Calculated properties

Calculations on an O atom (bonded to 2 Si at 1.59 to 1.60 Å with an angle of 168°; 1.5 Å from the defect's centre; 0.3 Å into the amorphous SiO2 from the interface) at a regular Si-Si bond with added H and Cl (charge 0; 1.0 Å into the Si from the interface) in a stack of SiO2 on Si(001) (model 2) with HSE06 ΔSCF (remark: atoms' shifts narrowly missed their lab check; one small model of the interface) yield a ΔBE(O 1s) vs. the interior mean of defect-free amorphous SiO$_{2}$ of -0.42 eV. Calculations on gaseous [MgBr2]2 (name: magnesium dibromide dimer) with PBE0-D3(BJ)//ωB97X-D3(BJ) yield a vertical ionization energy of 9.65 eV.